DFT results

Mg3Y3Ir2Zn (P31m), Ta substituting for Y, 1 in 9
functional: vdW-DF-cx
average DOS within approximately ±0.4 eV of the Fermi level: 0.661 states/eV per atom

BiNbMg14 (P-6m2, No. 187), neutral magnesium-site vacancy (next to 12 Mg), relative to the pure elements, supercell of 48 atoms
functional: PET-OMat-S (machine-learned potential)
formation energy: 0.63 eV

VCsS3 (P-1, No. 2)
functional: r²SCAN
highest spin magnetic moment among all atomic sites: 0.985 μ_B

GaCuPt4 (100) surface (C2/m, No. 12), 11.0 Å thin film
functional: r2SCAN+SOC
average DOS within approximately ±0.2 eV of the Fermi level: 0.663 states/eV per atom

MnCrVTi (P4mm, No. 99), iron dopant on a manganese site, 1 out of 8
functional: HSE06
average DOS within approximately ±0.4 eV of the Fermi level: 0.785 states/eV per atom

SnCu2Sc2 (100) surface (P4/mbm, No. 127), 3.5 Å thin film
functional: HSE06
computed VBM–CBM gap: 0.00 eV

Al2FeMn (Cmcm, No. 63), neutral manganese-site vacancy, periodic cell with 32 atoms
functional: PBEsol
remark: doubtful: the result may have an error that comes from the set-up or the analysis
mean outward NN displacement Δr around the defect: -0.027 Å

Cs2NH5 (Cm)
functional: B3PW91
computed VBM–CBM gap: 4.40 eV

Mn2SCl2 (C2/m), neutral S-on-Cl antisite, 30-atom cell
functional: r2SCAN+rVV10
mean outward NN displacement Δr around the defect: -0.112 Å
maximum host-atom displacement: 0.152 Å

BaAlSnH (P3m1), (11-20) surface, 11.4 Å film
functional: PBEsol
computed direct band gap: 0.531 eV

Ga4Pt6La (P-6m2, No. 187), silicon dopant on a gallium site (9-fold site), 1 out of 12
functional: r²SCAN
substitution energy E_sub: -0.38 eV

ordered ZnSe0.125Te0.875 (P3m1, No. 156), aluminum dopant on a zinc site (site 5 of 8), 1 out of 24
functional: LDA
computed gap between the highest occupied and lowest unoccupied levels: 0.000 eV

WTi2ZrC4 (C2/m, No. 12)
functional: HISS
volume per atom: 10.6 Å^3/atom

Pt2AgSn4 (R-3m), Al substituting for Sn (4-fold site), 1 in 16
functional: r²SCAN
average DOS within approximately ±0.4 eV of the Fermi level: 0.339 states/eV per atom

In4RuLa (001) surface (Pmma, No. 51), 7.4 Å thin film
functional: r²SCAN
WF: 3.46 eV

Ge5Si7 (Pm, No. 6), neutral germanium-site vacancy (site 2 of 5), 24-site supercell, μ_Si at the Si-rich limit
functional: vdW-DF3-opt1
remark: doubtful: it includes the strain energy of another functional's geometry
formation energy: 2.52 eV

Sn2TiS2Se4 (P-3m1, No. 164), iodine dopant on a selenium site (next to 3 Ti), 1 out of 16
functional: r2SCAN+rVV10
highest spin magnetic moment among all atomic sites: 0.290 μ_B

MnCuSrSe3 (110) surface (Cmcm, No. 63), 3.7 Å thin film
functional: r²SCAN
surface energy σ: 0.44 J m-2

Ta4W3Mo (Pmmm), neutral Ta vacancy (next to 8 W), 32-atom cell, from the pure elements
functional: r²SCAN
formation energy: 5.07 eV

CoIr2Ti4 (R-3m, No. 166), neutral cobalt-on-iridium antisite, periodic cell with 28 atoms
functional: r²SCAN
average DOS within approximately ±0.4 eV of the Fermi level: 0.736 states/eV per atom
spin polarisation near the Fermi level: 29.66 %
highest spin magnetic moment among all atomic sites: 1.470 μ_B

gallium monosulfide (R-3m, No. 166), vanadium dopant on a sulfur site, V doping level: 7.14%
functional: rVV10
remark: doubtful: the run may have ended in a false, metastable or unconverged electronic or spin state
net spin magnetic moment per cell: 1 μ_B
highest spin magnetic moment among all atomic sites: 1.302 μ_B

Ag2AlF5, (010) film, about 14 Å thick (on the ordered crystal's own axes), with Br for the outermost F
functional: r²SCAN
CBM depth below vacuum: 5.81 eV

Pt3V2Se5Te5 (Cm, No. 8), free-standing 2D crystal, layer count 1
functional: r2SCAN+rVV10
remark: doubtful
WF: 4.78 eV

InZnRbAs2 (100) surface (C2/m, No. 12), 13.5 Å thin film
functional: HSE06
nearest-neighbor distance averaged over all atoms: 2.777 Å
film thickness measured between the outermost atomic centers: 11.77 Å
closest atom–atom distance: 2.576 Å